Crystal & Case & Functional & Remark & Ru-F bond length in the transition state (breaking bond) [Å] & Magnitude of the imaginary vibrational wavenumber at the saddle point, slab kept rigid [cm^-1] & net adsorbate charge at the transition state from Bader analysis [e] & Change in forward activation energy on including zero-point energy [eV] \\
\hline
RuF dissociation step (RuF(a) → Ru(a) + F(a)) on Ru(0001) with an existing nitrogen adlayer of 5.9 atoms/nm² & cell cross-section 1.02 nm^2 & rev-vdW-DF2 & the layer rearranges into a higher form than its reference, and a lower one may exist & 2.70 & 27 & 0.06 & -0.02 \\